DFT results

Within r2SCAN, trigonal LaYAu$_2$Si$_2$ (lanthanum yttrium gold silicide) [P$\bar{3}$m1, #164] is found to have a reflectance (450 nm) of 36 %, a reflectance (550 nm) of 42 %, a reflectance (633 nm) of 53 % and a reflectance (650 nm) of 54 %.
Within r2SCAN, LaRh2Sn2 [I4/mmm] is found to have a reflectance (450 nm) of 39 %, a reflectance (550 nm) of 49 %, a reflectance (633 nm) of 46 % and a reflectance (650 nm) of 46 %.
orthorhombic HfTi$_2$AlN (hafnium titanium aluminum nitride) [Cmcm, #63] was studied in r2SCAN, where its reflectance (450 nm) equals 49 %, its reflectance (550 nm) equals 50 %, its reflectance (633 nm) equals 48 % and its reflectance (650 nm) equals 48 %.
Within r2SCAN, orthorhombic Sr$_3$Si$_5$ (strontium silicide) [Cmcm, #63] is found to have a reflectance (450 nm) of 42 %, a reflectance (550 nm) of 40 %, a reflectance (633 nm) of 38 % and a reflectance (650 nm) of 38 %.